reconstructed clean β-Ga2O3(010) surface after adsorption of 10.2 H/nm², reaction H(g) → H(surface), in-plane supercell area: 1.37 nm2 by RPBE//r²SCAN+rVV10 (remark: not checked against measurements; a rebuilt layer, which a real surface needn't reach) => mean energy of reaction for building up this coverage from zero -2.58 eV
AlN(10-10), starting from the clean surface, with 1.1 N per nm² each exchanged for 3 Br, reaction N(surface) + 3 HBr(g) → 3 Br(surface) + NH3(g), in-plane supercell area: 0.93 nm2 by RPBE//r²SCAN+rVV10 (remark: not checked against measurements) => mean energy of reaction for building up this coverage from zero -3.92 eV
Si(111):Cl with one Cl on every top-layer Si atom, plus 1.7 adsorbed Cl per nm², reaction 1/2 Cl2(g) → Cl(surface), in-plane supercell area: 1.15 nm2 by RPA@PBEsol//r²SCAN+rVV10 (remark: r2SCAN+rVV10 missed its lab check on metals; a rebuilt layer, which a real surface needn't reach) => mean energy of reaction for building up this coverage from zero -0.29 eV
aluminum (111) surface, bare before adsorption, with 4.8 × 10¹⁴ N atoms/cm² adsorbed, reaction NH3(g) → N(surface) + 3/2 H2(g), in-plane supercell area: 0.83 nm2 by r²SCAN+rVV10 (remark: this method missed its lab check; a rebuilt layer, which a real surface needn't reach) => mean energy of reaction for building up this coverage from zero -0.74 eV
hydroxylated α-cristobalite SiO2(101) with 4.9 single silanols per nm², after adsorption of 2.5 HF per nm², reaction HF(g) → HF(surface, split or whole), in-plane supercell area: 1.63 nm2 by (RPA+rSE)@PBEsol//r²SCAN+rVV10 (remark: not checked against measurements) => mean energy of reaction for building up this coverage from zero -1.05 eV
Si0.5Ge0.5(100)-(2×1) with one H on each dimer atom, after exchanging 3.3 H per nm² for I, reaction H(surface) + HI(g) → I(surface) + H2(g), in-plane supercell area: 1.23 nm2 by rev-vdW-DF2//r²SCAN+rVV10 (remark: r2SCAN+rVV10 missed its lab check on metals; one random arrangement of the alloy) => mean energy of reaction for building up this coverage from zero -1.01 eV, incremental reaction energy, averaged from 1.6 per nm² up to this coverage -1.00 eV
bare m-HfO2(001) in a rearranged geometry after 1:2 exchange of oxygen for chlorine at 2.8 O sites/nm², reaction O(surface) + 2 HCl(g) → 2 Cl(surface) + H2O(g), in-plane supercell area: 1.05 nm2 by rev-vdW-DF2//r²SCAN+rVV10 (remark: not checked against measurements; a rebuilt layer, which a real surface needn't reach) => mean energy of reaction for building up this coverage from zero -1.73 eV, incremental reaction energy, averaged from 0.9 per nm² up to this coverage -1.24 eV
ruthenium (10-10) surface, bare before adsorption, with 1.1 × 10¹⁴ O atoms/cm² adsorbed, reaction O(g) → O(surface), in-plane supercell area: 0.92 nm2 by RPBE//r²SCAN+rVV10 (remark: r2SCAN+rVV10 missed its lab check; its electronic state is in doubt; r2SCAN+rVV10's magnetism here may be an artefact) => mean energy of reaction for building up this coverage from zero -5.27 eV